{"formula": "Ag2PdCl2F2", "sg": "Cmce", "xc": "r2SCAN shifted to the HSE06 gap", "theoretical optical absorption onset relative to E_g [eV]": 0.58, "absorption threshold for vertical transitions at α = 10 μm⁻¹ [eV]": 3.49, "optical absorption coefficient for vertical transitions at a wavelength of 589 nm [per μm]": 0.00, "ideal PCE at 0.5 μm absorber thickness (direct transitions only) [%]": 4.1}
{"formula": "VMn3O6", "sg": "Cmc2_1, no. 36", "xc": "r2SCAN+U", "manganese 3d occupation number per atom": 5.1, "DOS-weighted average of E − E_VBM over occupied Mn 3d states [eV]": -2.88, "vanadium 3d occupation number per atom": 3.0, "DOS-weighted average of E − E_VBM over occupied V 3d states [eV]": -4.66, "oxygen 2p occupation number per atom": 5.0, "DOS-weighted average of E − E_VBM over occupied O 2p states [eV]": -3.78}